crystal	case	functional	remark	result
α-quartz SiO2(10-10) with 7.6 vicinal silanols per nm²	reaction O-H* + HfCl4 → O-HfCl3* + HCl (first ligand exchange), 1.31 nm² surface cell	transition-state theory on r²SCAN+rVV10	this method missed its lab check on barriers; a lower path may exist	decadic logarithm of the rate per available site in 1/s, from the gas phase over the barrier, at 1 Torr and 300 °C 4.0; decadic logarithm of the rate per available site in 1/s, from the gas phase over the barrier, at 1 Torr and 400 °C 3.7; log10 of the rate constant in s⁻¹ from the adsorbed state at 100 °C 4.3; log10 of the rate constant in s⁻¹ from the adsorbed state at 200 °C 6.3; log10 of the rate constant in s⁻¹ from the adsorbed state at 300 °C 7.6; log10 of the rate constant in s⁻¹ from the adsorbed state at 400 °C 8.5
H-passivated Si(111)	reaction BCl3(g) + H* → BCl2* + HCl(g) (exchange with a surface group; the two bonds swap partners) at a surface Si atom, 1.15 nm² supercell	transition-state theory on r²SCAN+rVV10	not checked against measurements	decadic logarithm of the rate of passage over the barrier (s⁻¹ per empty site) starting from gas at 1 Torr and 400 °C -8.0; decadic logarithm of the rate of passage over the barrier (s⁻¹ per empty site) starting from gas at 1 Torr and 600 °C -5.6; decadic logarithm of the rate of passage over the barrier (s⁻¹ per empty site) starting from gas at 1 Torr and 800 °C -4.0; decadic logarithm of the rate of passage over the barrier (s⁻¹ per empty site) starting from gas at 1 Torr and 1000 °C -2.9; log10 of the rate constant (s⁻¹) for reaction from the adsorbed state at 400 °C 0.9; log10 of the rate constant (s⁻¹) for reaction from the adsorbed state at 600 °C 3.5